optB86b-vdW gives a parallel bilayer of BN sliding from Ab Bc to Ab Ca stacking (under a vertical pressure of 4 GPa, sites lettered from the bottom, anions in capitals) (remark: not checked against measurements) a cell parameter a (kept at the isolated-layer value) of 2.510 Å, a change in the vacuum-to-vacuum electric potential difference, top minus bottom of -499.5 mV, an out-of-plane 2D switchable polarisation (magnitude of ΔPz/2) of 2.211 pC/m, a 2D elastic stiffness constant C11 of the monolayer of 289.3 N/m and a 2D elastic stiffness constant C12 of the monolayer of 63.8 N/m.

rev-vdW-DF2 gives a stack of two identically oriented WSe₂ monolayers gliding from the AbA BcB to the AbA CaC arrangement (under a vertical pressure of 8 GPa, sites lettered from the bottom, anions in capitals) (remark: not checked against measurements) a cell parameter a (kept at the isolated-layer value) of 3.299 Å, a change in the vacuum-to-vacuum electric potential difference, top minus bottom of 259.2 mV, an out-of-plane 2D switchable polarisation (magnitude of ΔPz/2) of 1.148 pC/m, a 2D elastic stiffness constant C11 of the monolayer of 124.9 N/m and a 2D elastic stiffness constant C12 of the monolayer of 22.6 N/m.